Calculated properties

When the reaction O-WCl4* + H2O → O-WCl3(OH)* + HCl (co-reactant's ligand exchange; following O-H* + WCl5 → O-WCl4* + HCl; the grafted W is bonded to one O of the surface) on hydroxylated α-Al2O3(0001) with 15.3 bridging OH/nm² (1.37 nm² simulation cell) is calculated with RPBE//r2SCAN+rVV10 (remark: not checked against measurements), the binding energy before reaction (negative if bound) is -0.25 eV, the reaction energy after desorption of the gaseous product, relative to the separated reactants is 0.21 eV, the best-site reaction energy including product desorption, from separated reactants to separated products (best of the sites found) is 0.64 eV, the reaction energy excluding product desorption (separated reactants to adsorbed products) is 0.03 eV and the desorption energy of the gas-phase product is 0.19 eV. We ran HSE06-D3(BJ)//r2SCAN+rVV10 on the reaction O-SiH2(NEt2)* + NH2 → O-SiH2(NEtCHMe)* + NH3 (hydrogen abstraction by a radical; following O-H* + SiH2(NEt2)2 → O-SiH2(NEt2)* + HNEt2; the grafted Si is bonded to one O of the surface) on α-cristobalite SiO2(101) with a single-silanol density of 4.9 nm⁻² (computational cell spanning 1.63 nm^2) (remark: not checked against measurements) and found that its initial-state adsorption energy ΔE_ads (negative if energetically favourable) is -0.40 eV. We ran RPBE//r2SCAN+rVV10 on the ligand transfer F* + SOCl2 → Cl* + SOFCl, which hands Cl to a top In atom (originally bonded to 3 O and 3 F) on fluorinated bixbyite In2O3(111), with 3.4 F per nm² (1.78 nm² cell) (remark: not checked against measurements; the reagent may bind far more strongly at the surface's O) and found that its initial-state adsorption energy E_ads (negative values indicate binding) is 0.24 eV. When the reaction SnCl4(g) → SnCl3* + Cl* (dissociative adsorption; SnCl3 goes to the Ge rest atom and Cl to the Ge adatom) at an adatom and the nearest rest atom (bare Ge and bare Ge) on adatom-reconstructed clean Ge(111)-2×2 (1.66 nm² simulation cell) is calculated with HSE06-D3(BJ)//r2SCAN+rVV10 (remark: not checked against measurements), the binding energy before reaction (negative if bound) is -1.46 eV and the reaction energy ΔE, separated reactants → product is -2.40 eV. We ran HSE06-D3(BJ)//r2SCAN+rVV10 with a CCSD(T) cluster correction on the etch step (*Si)2SiCl2 + Cl(g) → (*Si)SiCl3 + *Si• (Cl• breaking the Si-Si back bond; once the site has reacted with 1 Cl2) on Si(111) with one Cl bonded to every outermost Si atom (in-plane supercell area: 1.15 nm2) (remark: not checked against measurements; an adsorbed atom starts beneath the surface; includes the strain of a crowded layer; without the halogen atom's spin-orbit coupling) and found that its initial-state adsorption energy E_ads (negative values indicate binding) is -0.12 eV. When the reaction H(g) + SiH2Cl* → SiH2* + HCl(g) (abstraction by a radical) at a surface Si atom on otherwise H-passivated 4H-SiC(0001) (H bonded to a neighbouring Si, A = 0.98 nm² per cell) is calculated with ωB97M-V//r2SCAN+rVV10 (remark: not checked against measurements), the binding energy before reaction (negative if bound) is 0.03 eV, the reaction energy after desorption of the gaseous product, relative to the separated reactants is -0.08 eV, the reaction energy excluding product desorption (separated reactants to adsorbed products) is -0.20 eV and the desorption energy of the gas-phase product is 0.12 eV. When the reaction O-H* + TiCl4 → O-TiCl3* + HCl (first ligand exchange) on TiN(111) with a complete O layer at the next N layer's sites and H on 1/3 of the O (0.93 nm² simulation cell) is calculated with rev-vdW-DF2//r2SCAN+rVV10 (remark: not checked against measurements), the binding energy before reaction (negative if bound) is -0.72 eV, the best-site reaction energy including product desorption, from separated reactants to separated products (best of the sites found) is -0.40 eV and the reaction energy excluding product desorption (separated reactants to adsorbed products) is -0.58 eV. We ran ωB97M-V//r2SCAN+rVV10 on the reaction Ga(C2H5)3(g) + H* → Ga(C2H5)2* + C2H6(g) (exchange with a surface group; the molecule's C atom bonds to the surface group's H atom, and the rest of the molecule stays on the surface) at a surface P atom on H:In0.5Ga0.5P(001)-2×2 (one H per dimer, 1.28 nm² cell) (remark: not checked against measurements; one random arrangement of the alloy) and found that its binding energy before reaction (negative if bound) is -1.37 eV, its reaction energy after desorption of the gaseous product, relative to the separated reactants is -1.21 eV, its reaction energy excluding product desorption (separated reactants to adsorbed products) is -1.60 eV and its desorption energy of the gas-phase product is 0.38 eV. When the reaction O-SiH2(NHtBu)* + H2O → O-SiH2(OH)* + tBuNH2 (co-reactant's ligand exchange; following O-H* + SiH2(NHtBu)2 → O-SiH2(NHtBu)* + tBuNH2; the grafted Si is bonded to two O of the surface) on monoclinic HfO2(-111) with hydroxyl coverages of 2.3 OH/nm² (terminal) and 2.3 OH/nm² (bridging) (1.31 nm² simulation cell) is calculated with ωB97M-V//r2SCAN+rVV10 (remark: not checked against measurements), the binding energy before reaction (negative if bound) is -1.37 eV and the best-site reaction energy including product desorption, from separated reactants to separated products (best of the sites found) is -0.48 eV. When the ligand transfer F* + SiCl4 → Cl* + SiFCl3, which hands Cl to a top Zr atom (originally bonded to 5 F and 3 O; already with 2 Cl in place of as many F) on F-terminated m-ZrO2(-111) (18.0 F nm⁻²) (in-plane supercell area: 1.33 nm2) is calculated with RPBE//r2SCAN+rVV10 (remark: not checked against measurements; the starting surface has a lower form; the surface is metastable, as it has a lower form), the initial-state adsorption energy E_ads (negative values indicate binding) is 0.35 eV, the ΔEr from isolated reactants to desorbed products is 0.60 eV, the E(adsorbed products) − E(separated reactants) is 1.35 eV and the desorption energy of the volatile product is -0.75 eV. We ran HSE06-D3(BJ)//r2SCAN+rVV10 on the ligand transfer O* + MoF6 → O-MoF5* + F*, which hands F to a top Mg atom (originally bonded to 5 O) on clean (100) surface of MgO (in-plane supercell area: 1.41 nm2) (remark: not checked against measurements) and found that its initial-state adsorption energy E_ads (negative values indicate binding) is -2.36 eV. We ran RPBE//r2SCAN+rVV10 on the reaction Te(C2H5)2(g) → TeC2H5* + C2H5* (dissociative adsorption) at the two atoms of one dimer (bare As and bare As) on pristine GaAs(001) c(4×4)β (dimer located midway along its block, lateral cell area 1.28 nm²) (remark: not checked against measurements) and found that its binding energy before reaction (negative if bound) is 0.15 eV and its reaction energy ΔE, separated reactants → product is 0.72 eV.